First-principles data

- ZnAu$_2$F$_8$ (P2$_1$/c), $\mathrm{V_{Zn}}$, under the most favorable growth conditions for the defect: r²SCAN with HSE06 band edges (remark: further charges may be stable) defect formation energy at the valence band maximum (q = -1) 3.70 eV, defect formation energy at the valence band maximum (q = -2) 6.20 eV
- wolframite-type InVO$_4$, $\mathrm{Vac_{In}}$, under the most favorable growth conditions for the defect: r²SCAN with HSE06 band edges defect formation energy at the valence band maximum (q = +3) 1.26 eV, defect formation energy at the valence band maximum (q = +2) 1.51 eV, defect formation energy at the valence band maximum (q = +1) 2.75 eV, defect formation energy at the valence band maximum (q = 0) 4.56 eV, defect formation energy at the valence band maximum (q = -1) 6.25 eV, defect formation energy at the valence band maximum (q = -2) 7.34 eV